Within TASK on r2SCAN geometries, the R3m phase of InGaZnO$_{4}$ with tungsten impurities occupying 4% of the indium lattice sites (4.9×10²⁰ per cm³) (Ga and Zn each in their own layers, supercell of neutral dopants, lattice constants from undoped r2SCAN, 3m dopant site, SOC not included) (remark: the same calculation in HSE06 missed its lab check; dopant states pin the Fermi level, so the carrier count is an estimate) is found to have a calculated change in the band gap on doping (between the host-like band edges) of -0.010 eV.